hexagonal La2O3 [P-3m1], C on La's site, net spin 1 μB at charge -2 and 2 μB at charge -3, in a metastable form at charge -3 by HISS (remark: it has rearranged away from the named sites; one charge is never the lowest (negative U); the same atoms are lower as another defect; such barriers missed their lab check, and real ones can be far lower) => classical electron-capture energy barrier from the crossing of the configuration-coordinate curves, initial charge -2 0.13 eV
α-quartz SiO$_2$(10$\bar{1}$0) with 7.6 vicinal OH/nm², C atom (in C2H6In; bonded to 3 H and In; one of 2 alike) of the adsorbed product of the step O-H* + InMe3 → O-InMe2* + CH4, at a coverage of 0.76/nm² by HSE06 ΔSCF on r2SCAN+rVV10 geometries (remark: its lab check passed, but had no case like this; the product may have lower forms) => C 1s core-level binding energy (CLBE, from the surface's pre-adsorption vacuum level, aligned to one measured peak) 289.42 eV
a-InGaZnO (In:Ga:Zn = 4:1:1), O atom (bonded to 3 In and 1 Zn; 2.71 Å from the defect) at an O vacancy (charge 0; the missing O was bonded to 3 In and 2 Zn; nearest metals In at 1.5 Å, In at 2.3 Å, In at 2.4 Å, Zn at 2.4 Å and Zn at 2.5 Å) by LAK on r2SCAN geometries (remark: such values missed their lab check; a learned potential made the glass) => oxygen-17 quadrupolar coupling C_Q -1.91 MHz
InP [F-43m], ordered alloy with Bi on 1 of 8 P sites, neutral In8P7Bi cell of symmetry F-43m, in tension along [111], other stresses relaxed by DFT-PBEsol (remark: not checked against measurements; earlier instabilities weren't tested) => ideal strength in tension (first peak of the true stress vs. strain curve) 10.5 GPa, engineering strain corresponding to the ideal tensile strength 16 %, solute-induced relative change in the host's ideal strength in tension -16.4 %
GeSi$_3$ [P$\bar{4}$m2], Pt$_{\mathrm{i}}$, alloy with ordered site occupancies by hybrid DFT (HSE06) => minimum Pt–Si interatomic distance in charge state 0 2.35 Å
MgO [Fm-3m], C on O's site, net spin 1 μB at charge +3 and 2 μB at charge +2, in a metastable form at charge +3 by DD-r2SCAN (remark: it has rearranged away from the named sites; one charge is never the lowest (negative U); one vibration describes it poorly; such values missed their lab check) => S (q = +3, from the q = +2 geometry) 66, effective phonon energy ħΩ in charge state +3, along the +3/+2 configuration coordinate 25 meV, S (q = +2, from the q = +3 geometry) 80, effective phonon energy ħΩ in charge state +2, along the +3/+2 configuration coordinate 30 meV, FWHM at 0 K of the luminescence from electron capture by a centre of charge +3 0.58 eV
MoP [P-6m2], WC-type structure, in shear on (10-10) along [-12-10], other stresses relaxed by DFT (r2SCAN) => d$_{min}$(Mo–P) at peak stress (neighbor pairs of the unstrained lattice) 2.4 Å, length of the longest original Mo–P bond at the stress maximum 2.52 Å
gas-phase protonolysis TS for WBr5 + H2O2 → W(OOH)Br4 + HBr, on the doublet potential energy surface by ωB97X-D3(BJ) => breaking W–Br bond length 2.75 Å, Mayer bond index of the breaking W···Br bond 0.52, breaking H–O bond length 1.43 Å, Mayer bond index of the breaking H···O bond 0.20, length of the forming W–O bond 2.00 Å, Mayer's bond order for the nascent tungsten-oxygen bond 0.90
cleavage of the Si–N bond in the silicon nitride model cluster Si(NHSiH$_3$)$_2$(NH$_2$)-NH$_2$ by aqueous OH⁻ in the presence of N(CH$_3$)$_4$⁺, 3 extra explicit H2O, [preassociated etchant] = 1 M, associative mechanism by r2SCAN-D4/SMD//B3LYP-D4 (remark: this method missed its lab check; the change with temperature is unreliable; ωB97M-V's Si-N barriers are far below those from measured etch rates) => log10 of the per-bond transition state theory rate in s⁻¹ at 80 °C with 1 M preformed etchant complex 3.7
reaction 1/2 W(s) + HI(g) → 1/2 WI2(s) + 1/2 H2(g) by rev-vdW-DF2 (remark: not checked against measurements) => ΔE$_{rxn}$ (electronic) -0.63 eV, Gibbs free energy change at 200 °C for gaseous reactants and products each at 1 bar -0.16 eV, Gibbs free energy change at 300 °C for gaseous reactants and products each at 1 bar -0.07 eV, Gibbs free energy change at 400 °C for gaseous reactants and products each at 1 bar 0.02 eV
nitrided SiO2 on 4H-SiC(11-20), C atom (bonded to 1 C at 1.65 Å and 3 Si at 1.92 to 1.94 Å; bonded to the added C; 7.0 Å into the 4H-SiC from the other interface) at C on Si's site (charge 0; 6.8 Å into the 4H-SiC from the interface) in a stack by PBEsol ΔSCF on HSE06 geometries (remark: atoms' shifts narrowly missed their lab check; one small model of the interface) => C 1s core-level shift relative to the mean binding energy inside defect-free 4H-SiC 0.58 eV, initial-state (IS) core-level shift ΔE$_{IS}$ of C 1s, with the mean binding energy inside defect-free 4H-SiC taken as zero 0.68 eV, screening term in ΔE$_B$(C 1s), with the mean line inside the defect-free 4H-SiC taken as zero -0.10 eV
uncovered (111) face of aluminum, band of the skeletal bend at CH bonded to two C (mixed with the bend of CH bonded to two C; the higher in wavenumber of 2 such; one mode per cell) at the reacting site after the step RuCp2 → Ru(C5H5)* + C5H5*, 1.1 nm² supercell by rev-vdW-DF2 (remark: such values missed their lab check in r2SCAN+rVV10; the product may have lower forms) => vibrational frequency in the harmonic approximation 809 1/cm